1. intermetallic Fe2Co3Pd3 [P-4m2]: RPBE density of states within about 0.2 eV of the Fermi energy 0.779 states/eV per atom, spin polarization near the Fermi level -62.61 %, highest spin moment of any atom 3.109 μ_B
2. intermetallic TaNb2WRu2 [P4mm]: rev-vdW-DF2 density of states within about 0.2 eV of the Fermi energy 0.850 states/eV per atom